First-principles data

Calculations on As-site-doped InAs (F-43m) with 2.8×10²⁰ P atoms per cm³ (1.56% of that sublattice) (periodically arranged neutral impurities, cell dimensions from r2SCAN+rVV10 for the undoped crystal, no spin-orbit interaction) with LAK on r2SCAN geometries (remark: not checked against measurements) yield a dopant scattering potential for electrons (rms matrix element times cell volume, between states 0.45 Å⁻¹ apart and 1.25 eV from the band edge) of 15 eV Å³.

Calculations on bulk GaAs (F-43m) in which Zr substitutes for 6.25% of the Ga (N_Zr = 1.4×10²¹ cm⁻³) (periodic charge-neutral doping, pristine r2SCAN lattice constants, SOC not included) with DFT (r2SCAN) (remark: not checked against measurements) yield a dopant scattering potential for electrons (rms matrix element times cell volume, between states 1.11 Å⁻¹ apart and 0.41 eV from the band edge) of 71 eV Å³.

Calculations on vanadium-doped β-Ga2O3 (C2/m) at a doping level of 6.3×10²⁰ cm⁻³ (1.67% of the gallium sites) (periodic neutral impurity centers, 6 O in the first coordination shell, pristine r2SCAN lattice vectors, non-SOC calculation) with TASK on r2SCAN geometries (remark: not checked against measurements) yield a dopant scattering potential for electrons (rms matrix element times cell volume, between states 0.56 Å⁻¹ apart and 0.92 eV from the band edge) of 39 eV Å³.

With DFT (r2SCAN), we obtain for zirconium-doped Zn2SnO4 (P4122) (Zr on 3.12% of Zn sites, 7.7 × 10²⁰ Zr atoms per cm³) (neutral dopant in a periodic supercell, site coordinated by 6 O, undoped r2SCAN lattice parameters, site symmetry 2, without SOC) (remark: not checked against measurements; another form is close in energy, and other methods may prefer it) a dopant scattering potential for electrons (rms matrix element times cell volume, between states 0.63 Å⁻¹ apart and 1.11 eV from the band edge) of 54 eV Å³.

Calculations on In-site-doped In2O3 (Ia-3) with [Se]/([Se] + [In]) = 3.12% (9.5×10²⁰ cm⁻³) (neutral dopant in a periodic supercell, site coordinated by 6 O, undoped r2SCAN lattice parameters, site symmetry 1, without SOC) with DFT (r2SCAN) (remark: not checked against measurements; another form is close in energy, and other methods may prefer it) yield a dopant scattering potential for electrons (rms matrix element times cell volume, between states 0.62 Å⁻¹ apart and 1.21 eV from the band edge) of 100 eV Å³.

With TASK on r2SCAN geometries, we obtain for In-site-doped In2O3 (Ia-3) with [P]/([P] + [In]) = 3.12% (9.5×10²⁰ cm⁻³) (neutral dopant in a periodic supercell, site coordinated by 6 O, undoped r2SCAN lattice parameters, site symmetry 2, without SOC) (remark: not checked against measurements) a dopant scattering potential for electrons (rms matrix element times cell volume, between states 0.62 Å⁻¹ apart and 1.21 eV from the band edge) of 12 eV Å³.

With TASK on r2SCAN geometries, we obtain for the P63mc phase of GaN incorporating 2.7×10²¹ Sc atoms per cm³ in place of 6.25% of its Ga atoms (periodic charge-neutral doping, pristine r2SCAN lattice constants, SOC not included) (remark: not checked against measurements) a dopant scattering potential for electrons (rms matrix element times cell volume, between states 0.61 Å⁻¹ apart and 1.21 eV from the band edge) of 12 eV Å³.